crystal  space group  case  functional  remark  average electron effective mass [m₀]
Zn<sub>3</sub>SSe<sub>2</sub>  P3m1, #156  -  PBEsol  -  0.12
HfHg<sub>3</sub>Se<sub>2</sub>Br<sub>6</sub>  P2<sub>1</sub>/c, #14  strained +2.25% in shear between [100] and [010]  AM05  -  0.48
BiCo<sub>2</sub>AsS<sub>2</sub>  P2<sub>1</sub>, #4  fixed Ir<sub>2</sub>BiAsS<sub>2</sub> cell  TASK  doubtful  2.12
hafnium platinum sulfide (Hf<sub>2</sub>PtS<sub>6</sub>)  P-3m1, #164  -  r²SCAN+D3(BJ)  -  0.59
HgCoC4N4Se4  I-4  -  HISS  -  4.34
gallium telluride (Ga<sub>2</sub>Te<sub>5</sub>)  I4/m, #87  +3% axial strain in the [100] direction  LDA  doubtful  0.19
strontium yttrium tantalum oxide (Sr<sub>2</sub>YTaO<sub>6</sub>)  P2<sub>1</sub>/c, #14  -  r2SCAN  -  0.78
MgHgZn2TeSe3  Cm  +3% biaxial strain in the (001) plane  PBEsol  -  0.08